Compound  Symmetry  Case  Functional  Remark  Result
CaSiP$_2$  I$\bar{4}$2d, no. 122  -  LAK  -  energy of formation -0.77 eV/atom
LiAlSi$_7$P$_2$  P2$_1$/m, no. 11  temperature: 300  Boltzmann equation in PET-MAD, on a structure that the potential relaxed and DFT didn't  -  share of the lattice thermal conductivity that is tunnelling between modes at 300 K by the Boltzmann equation in a learned potential 14.54 %; share of the heat-carrying phonons' scattering that is by four-phonon collisions at 300 K by the Boltzmann equation in a learned potential 36.0 %; free path beyond which half of the heat is carried at 300 K by the Boltzmann equation in a learned potential 9.1 nm; lattice thermal conductivity along a at 300 K by the Boltzmann equation in a learned potential 4.52 W/(m K); lattice thermal conductivity along b at 300 K by the Boltzmann equation in a learned potential 4.98 W/(m K); lattice thermal conductivity along c at 300 K by the Boltzmann equation in a learned potential 1.36 W/(m K)
CuNOF$_4$  I4cm, no. 108  -  HSE06  -  calculated least direct gap 4.11 eV
Li$_4$CuHgGe$_2$  P$\bar{4}$m2, no. 115  -  r2SCAN+rVV10  -  volume 14.4 Å³/atom
BeAsP  P41212  -  r2SCAN  the doped crystal may be unstable  electron-phonon coupling λ with 0.1 holes per atom in r2SCAN 1.18; logarithmic mean energy of the phonons that couple with 0.1 holes per atom in r2SCAN 17.9 meV; superconducting temperature by anisotropic theory with 0.1 holes per atom in r2SCAN 21.8 K; superconducting temperature with 0.1 holes per atom in r2SCAN 20.0 K
VSi$_2$O$_2$N$_3$  Cmcm, no. 63  -  r2SCAN  -  net moment 0.00 μB/atom
(110) Mn$_2$TiGe surface  Fm$\bar{3}$m, no. 225  -  r2SCAN  -  surface energy 1.49 J/m2
Y$_2$Ge$_2$O$_7$  C2/m, no. 12  gap: G0W0  the Bethe-Salpeter equation (on r2SCAN's bands, from G0W0's gap)  -  calculated photon energy of the first bright exciton (counted from G0W0's gap) 6.19 eV
zincblende MgTe  -  -  r2SCAN+rVV10  -  mean linear thermal expansion at 300 K in the full quasi-harmonic approximation by r2SCAN 5.4 10⁻⁶/K; share of the positive part of the expansion at 300 K that modes with a negative Grüneisen parameter cancel, by r2SCAN 43 %
Ba$_2$CaZn$_2$As$_2$F$_4$  I4/mmm, no. 139  gap: G0W0, wavelength: 193, thickness: 500  G0W0 from r2SCAN  -  calculated band gap by G0W0 to which the spectrum is moved 1.62 eV
ordered Sn$_{0.5}$Si$_{0.5}$Te  Cm, no. 8  -  r2SCAN+rVV10  -  energy of formation 0.00 eV/atom
KNbTe$_2$  P2$_1$/m, no. 11  -  r2SCAN+rVV10  -  shear modulus 26 GPa; Young's modulus 65 GPa
UNi2Si2  I4/mmm  -  r2SCAN  -  bulk modulus 147 GPa
HfGeO$_4$  I4$_1$/amd, no. 141  temperature: 300  r2SCAN  -  lattice thermal conductivity along c at 300 K by the Boltzmann equation in r2SCAN 14.31 W/(m K); ratio of the lattice thermal conductivity to the linear expansion at 300 K in r2SCAN 4.68 MW/m
NbVTe$_2$Cl$_6$O$_2$F$_8$  Cm, no. 8  -  HSE06  -  calculated band gap 4.14 eV
PbSn$_2$O$_5$  Pbam, no. 55  wavelength: 355, thickness: 2000, diameter: 80, bias: 5, gap: HSE06, bands: semilocal  HSE06, with r2SCAN's spin-orbit correction  -  calculated band gap in the photodiode 2.58 eV
MoSiN4  R3m  -  r2SCAN  -  volume 8.6 Å³/atom
PdAsSe  Pbcn  -  HSE06  -  calculated band gap 1.15 eV
CaV$_2$O$_4$  P$\bar{1}$, no. 2  -  r2SCAN+U  -  density 4.10 g/cm³; energy above competing phases 31 meV/atom
Li$_7$I$_8$  C2, no. 5  -  r2SCAN+D4  -  net moment 0.00 μB/atom
ordered CdTe$_{0.25}$S$_{0.75}$  P3m1, no. 156  -  r2SCAN  -  energy of formation -0.71 eV/atom
Rh$_2$As  Fm$\bar{3}$m, no. 225  -  r2SCAN  -  phonon-limited resistivity at 300 K along the best direction in r2SCAN, with any correction for spin-orbit coupling 4.53 μΩ cm
Be7SiN6  P-3m1  temperature: 300  Boltzmann equation in PET-MAD, on a structure that the potential relaxed and DFT didn't  -  share of the lattice thermal conductivity that is tunnelling between modes at 300 K by the Boltzmann equation in a learned potential 6.28 %; share of the heat-carrying phonons' scattering that is by four-phonon collisions at 300 K by the Boltzmann equation in a learned potential 9.5 %; free path beyond which half of the heat is carried at 300 K by the Boltzmann equation in a learned potential 38.3 nm; lattice thermal conductivity along a at 300 K by the Boltzmann equation in a learned potential 22.54 W/(m K); lattice thermal conductivity along b at 300 K by the Boltzmann equation in a learned potential 22.54 W/(m K); lattice thermal conductivity along c at 300 K by the Boltzmann equation in a learned potential 16.30 W/(m K)
AgUS$_3$  R$\bar{3}$, no. 148  -  r2SCAN  -  shear modulus 9 GPa; Young's modulus 27 GPa